Calculated properties

a mean-field microkinetic model on optB88-vdW//rev-vdW-DF2 (worse than guessing on published processes) predicts that thermal ALD of Mo5Si3 on Si-terminated Mo5Si3(110) from MoF5, then Si2Cl6, then H2 (doses: 10 Pa for 2 s then 100 Pa for 10 s then 100 Pa for 10 s, with 5 s purges) (remark: this model missed its lab check; growth from the precursor alone may be false; saturation is unsure, as dense layers rebuild the surface; no growth of Mo5Si3; that may be false, as this functional puts deposition too far uphill) has a net Mo growth per cycle at 100 °C of 0.00 atoms/nm², a net Si growth per cycle at 100 °C of 0.00 atoms/nm², a net Mo growth per cycle at 400 °C of 0.073 atoms/nm² and a net Si growth per cycle at 400 °C of 0.00 atoms/nm².
a mean-field microkinetic model on optB88-vdW//rev-vdW-DF2 (worse than guessing on published processes) predicts that the Mo(CH$_{2}$CHCHCH$_{2}$)$_{3}$/HCOOH thermal ALD process for Mo on Mo(110) (doses: 10 Pa for 2 s then 100 Pa for 10 s, with 5 s purges) (remark: this model missed its lab check; the precursor already loosens a ligand as it lands; the model has no sink for the precursor's carbon, so any that stays limits growth; saturation is unsure, as dense layers rebuild the surface; no growth of Mo, with solid C favoured; that may be false, as this functional puts deposition too far uphill; deposition starts late, within 200 more cycles) has a net Mo growth per cycle at 400 °C of 0.00 atoms/nm².
a mean-field microkinetic model on optB88-vdW//rev-vdW-DF2 (worse than guessing on published processes) gives MoCl$_{4}$/N$_{2}$H$_{4}$ thermal ALD of Mo$_{2}$N on Mo/N-terminated β-Mo$_{2}$N(001) (doses: 10 Pa for 2 s then 100 Pa for 10 s, with 5 s purges) (remark: this model missed its lab check; the model lacks some of a nitride's states, so a lack of growth may be false; saturation is unsure, as dense layers rebuild the surface; no growth of Mo2N; that may be false, as this functional puts deposition too far uphill) a net Mo growth per cycle at 100 °C of 0.00 atoms/nm², a net N growth per cycle at 100 °C of 0.00 atoms/nm², a net Mo growth per cycle at 200 °C of 0.00 atoms/nm², a net N growth per cycle at 200 °C of 0.00 atoms/nm², a net Mo growth per cycle at 300 °C of 0.00 atoms/nm² and a net N growth per cycle at 300 °C of 0.00 atoms/nm².
a mean-field microkinetic model on rev-vdW-DF2 (worse than guessing on published processes) predicts that the thermal MoSi$_{2}$ ALD cycle MoBr$_{4}$/purge/SiH$_{2}$I$_{2}$/purge on Si-terminated hex-MoSi$_{2}$(10-11) (doses: 10 Pa for 2 s then 100 Pa for 10 s, with 5 s purges) (remark: this model missed its lab check; growth from the precursor alone may be false; some by-products' volatility is assumed; saturation is unsure, as dense layers rebuild the surface; self-limited growth, off the film's composition, with solid MoBr2 favoured) has a net Mo growth per cycle at 200 °C of 0.26 atoms/nm² and a net Si growth per cycle at 200 °C of 0.089 atoms/nm².